- SrSn₂Te₃ [P3̄m1], neutral tellurium-on-tin antisite defect, 24-atom cell, chemical potentials of the pure elements: r2SCAN formation energy 1.9 eV
- Ga5NP2As2 [Imm2], neutral P vacancy, 30-atom cell, from the pure elements: PBEsol formation energy 2.8 eV
- silver(II) sulphate [P1̄], neutral missing oxygen atom (site 2 of 4), 36-atom cell, chemical potentials of the pure elements: SevenNet-0 (machine-learned potential) formation energy 1.6 eV
- Sr2IrAuIn4 [Amm2], neutral Au vacancy, 32-atom cell, from the pure elements: SevenNet-0 (machine-learned potential) formation energy 1.1 eV
- InGaAl2P4 [Pmm2], neutral In-on-Al antisite, 64-atom cell, from the pure elements: PBEsol formation energy 0.8 eV
- Nb₅Ga₂Sb [I4/mcm], neutral missing niobium atom (11-fold site), 32-atom cell, chemical potentials of the pure elements: SOGGA (remark: doubtful: it includes the strain energy of another functional's geometry) formation energy 3.1 eV
- CaPt₃B [P3̄1m], neutral missing calcium atom (14-fold site), 30-atom cell, chemical potentials of the pure elements: HSE06 (remark: doubtful: it includes the strain energy of another functional's geometry) formation energy 1.2 eV
- Mg₄In₂N [I4₁/amd], neutral missing nitrogen atom, 28-atom cell, chemical potentials of the pure elements: WC (remark: doubtful: it includes the strain energy of another functional's geometry) formation energy 2.6 eV